We ran DD-r2SCAN on W in an interstitial position (W_i) in m-hafnium oxide (total magnetic moment 0 μB for q = +6 and 1 μB for q = +5) (remark: an unsure charge correction; such values missed their lab check) and found that its vertical emission energy if radiative (electron capture at charge +6) is 4.29 eV and its vertical photoionization energy (electron release from charge +5) is 6.25 eV.

When the Mg–Mg complex (MgSi–MgSi) in 4H-silicon carbide (P6_3mc, no. 186) (h and k Si sites, moment 2 μB for q = 0 and 3 μB for q = -1, metastable structure for q = -1) is calculated with hybrid DFT (HSE06) (remark: the spin is unsure; may be a broken-symmetry spin state; such energies were too low in their lab check), the vertical emission energy if radiative (electron capture at charge 0) is 2.08 eV, the vertical photoionization energy (electron release from charge -1) is 2.67 eV, the vertical emission energy if radiative (hole capture at charge -1) is 0.47 eV and the vertical photoionization energy (hole release from charge 0) is 1.06 eV.